AgLaO2 (P63/mmc)
functional: r²SCAN
atomic volume: 19.4 Å3/atom